First-principles data

When the gas-phase dissociative electron attachment e⁻ + WO(NMe2) → WO⁻ + NMe2 is calculated with B2GP-PLYP-D3(BJ)//ωB97X-D3(BJ) (remark: not checked against measurements), the thermodynamic energy threshold E$_{thr}$ at 0 K is 2.76 eV.
When an O atom (bonded to 3 In and 1 Ga; 3.16 Å from the defect) at an O vacancy (charge 0; the missing O was bonded to 3 In and 1 Ga; nearest metals In at 1.7 Å, Ga at 1.7 Å, In at 2.6 Å, In at 2.8 Å and In at 3.5 Å) in amorphous In-Ga-Zn oxide (In:Ga:Zn = 3:1:1) is calculated with HSE06 on r²SCAN geometries (remark: such values missed their lab check; a learned potential made the glass), the oxygen-17 quadrupolar coupling C_Q is -4.14 MHz.
We ran LAK ΔSCF on r²SCAN geometries on a Zr atom (bonded to 5 O at 1.94 to 2.32 Å; 3.4 Å into the amorphous ZrO2 from the electrode's outer plane) in a stack of TiN(001)–amorphous ZrO$_2$–TiN(001) junction with O added at an areal density of 5.2 nm⁻² (remark: atoms' shifts narrowly missed their lab check; one small model of the interface; a final state screened by an electron from the metal, up to 1 eV under the poorly screened one; the shift's zero is unsure by a few tenths of an eV) and found that its zirconium 3d binding energy minus its average over the amorphous ZrO$_2$ region 3 to 5.5 Å away from the metal is -0.10 eV.
We ran r²SCAN + T-matrix and Boltzmann transport on La on Si's site in 3C-SiC (space group F-43m) (neutral, 1 unpaired electron, 1e20 defects/cm³) (remark: this method missed its lab check; leaves out scattering by the defect's spin or reorientation) and found that its average inverse relaxation time for phonon-defect scattering at 2 THz (mass term only) is 1.4 ns⁻¹, its average inverse relaxation time for phonon-defect scattering at 3 THz (mass term only) is 13 ns⁻¹, its average inverse relaxation time for phonon-defect scattering at 4 THz (mass term only) is 120 ns⁻¹, its average inverse relaxation time for phonon-defect scattering at 6 THz (mass term only) is 240 ns⁻¹, its average inverse relaxation time for phonon-defect scattering at 8 THz (mass term only) is 74 ns⁻¹ and its average inverse relaxation time for phonon-defect scattering at 12 THz (mass term only) is 60 ns⁻¹.
We ran PBEsol on r²SCAN geometries on a Si substitutional on Sc (Si$_{\mathrm{Sc}}$) in scandium trialuminide (space group Pm$\bar{3}$m) (rich conditions defined by equilibrium with the elemental solids or by vacancy formation energies falling to zero, other intermetallic or compound phases disregarded) (remark: not checked against measurements) and found that its solution energy of Si under Al-rich conditions, relative to bulk Si is 1.26 eV and its solution energy of Si under Sc-rich conditions, relative to bulk Si is 3.15 eV.
We ran RPBE on Sb-for-Si substitution at the (110) twin interface in MnP-type NiSi (solute concentration at the boundary of 1 atom/0.68 nm²) (remark: not checked against measurements) and found that its min E$_{seg}$ vs. substitutional solute in bulk NiSi (E$_{seg}$ < 0: segregation favored) is -0.19 eV.
We ran optB88-vdW//rev-vdW-DF2 on a Me-amd overlayer on the Co(0001) surface (1.33 nm² cell, Me-amd: N,N'-dimethylacetamidinate) (remark: not checked against measurements; a forced packing, past saturation) and found that its average formation energy ΔE$_{form}$ per adsorbed species at 4.5 adsorbates/nm², with gaseous CH$_4$, NH$_3$ and H$_2$ as references is 4.04 eV.
When NH3 adsorbed on Al/Co-terminated CoAl(110) is calculated with rev-vdW-DF2, the shortest N–Co bond length between adsorbate and surface is 2.06 Å and the longest N–H bond in the adsorbed species is 1.03 Å.
When the gas-phase dissociation Ir(MeCp)(C4H6)⁺ → Ir(MeCp)⁺ + 1,3-C4H6 (ligand: butadiene) is calculated with ωB97M-V//ωB97X-D3(BJ) (remark: not checked against measurements), the reaction energy for dissociation at 0 K is 4.17 eV.
We ran r2SCAN on a vacant O site (Va$_{\mathrm{O}}$) in indium gallium zinc oxide (space group P2/m) (with an ordered cation distribution, O site with local environment 1 Ga + 3 In, mean neighbour distance 2.15 Å, net spin moment 0 μB when the charge is +2 and 1 μB when it is +1, in a metastable geometry when it is +1) (remark: one charge is never the lowest (negative U); one charge would lose its carrier to a band; from an extrapolated curve; such barriers missed their lab check, and real ones can be far lower) and found that its classical e⁻ capture barrier (CCD curve crossing, q$_{initial}$ = +2) is 0.17 eV, its Marcus barrier height for electron trapping at the defect with charge +2 is 0.18 eV and its ΔE$_b$ for h⁺ capture (Marcus), initial charge state +1 is 0.44 eV.
We ran r²SCAN+rVV10 on a single Cu adatom on Ta(110) with Ga in a quarter of its top layer (remark: not checked against measurements; the added element's arrangement is assumed) and found that its adatom–substrate atom exchange barrier is 0.779 eV.
When the reaction Ni(EtCp)2* + H* → Ni(EtCp)* + EtCpH* on Ni-terminated δ-Ni2Si(100) (axes b < a < c) (EtCpH: 1-ethylcyclopentadiene) is calculated with rev-vdW-DF2 (remark: this method puts whole depositions too far uphill), the Δ$_r$E for separately adsorbed species is -2.79 eV.